## atomic N adsorbed on TiN(111), with a full layer of O in the places of the next N, and H on one O in three, coverage 1.08 per nm²
r²SCAN+rVV10 results
remark: an idealized termination; a bond of the surface opens
Q_Bader(adsorbate), net: -1.46 e
ΔWF on adsorption: 0.30 eV
absolute value of the Hirshfeld magnetic moment on the adsorbate: 0.00 Bohr magnetons

## NH2 on Ir(111) with one fcc-hollow O per four surface Ir atoms in a (2×2) arrangement, coverage 0.98 per nm², intact
r²SCAN+rVV10 results
Q_Bader(adsorbate), net: -0.17 e
ΔWF on adsorption: -0.56 eV
absolute value of the Hirshfeld magnetic moment on the adsorbate: 0.00 Bohr magnetons

## single I atom bound to the Ni/Si-terminated NiSi(111) slab already carrying 2.6 extra Si adatoms per nm², 1.16 nm² cell
rev-vdW-DF2 results
adsorbate net charge from Bader charge analysis: -0.42 e
adsorption-induced work function shift Δφ: 0.14 eV
largest harmonic frequency of the adsorbed species: 131 cm-1

## SiH2(NEt2)2 adsorbed on fluorinated monoclinic ZrO2(-111), with 18.0 F per nm², coverage 0.75 per nm², intact
r²SCAN+rVV10 results
remark: the surface is metastable, as it has a lower form; a bond of the surface opens
Q_Bader(adsorbate), net: 0.17 e
adsorbate-induced shift of the vacuum level: -0.73 eV

## Si-terminated HfSi(210) slab with CHNH adsorbed (bulk axes b < c < a)
rev-vdW-DF2 results
adsorbate net charge from Bader charge analysis: -1.42 e
change in work function due to adsorption of one adsorbate per 1.07 nm²: -0.27 eV
largest harmonic frequency of the adsorbed species: 3346 cm-1

## Co(EtCp)2 adsorbed on bare Cu(111), coverage 0.67 per nm², intact
r²SCAN+rVV10 results
Q_Bader(adsorbate), net: 0.52 e
ΔWF on adsorption: -2.03 eV
absolute value of the Hirshfeld magnetic moment on the adsorbate: 0.00 Bohr magnetons

## BHOC(CF3)(CHC(CF3)(O))* on Rh(211)
rev-vdW-DF2 results
remark: some starts fell apart, so it may be short-lived
adsorbate net charge from Bader charge analysis: -0.73 e
change in work function due to adsorption of one adsorbate per 1.78 nm²: 0.45 eV
largest harmonic frequency of the adsorbed species: 3041 cm-1

## Si(OEt)4 adsorbed on hydroxylated monoclinic HfO2(-111), with 2.3 terminal OH and 2.3 bridging OH per nm², coverage 0.76 per nm², intact
r²SCAN+rVV10 results
Q_Bader(adsorbate), net: 0.14 e
adsorbate-induced shift of the vacuum level: -0.60 eV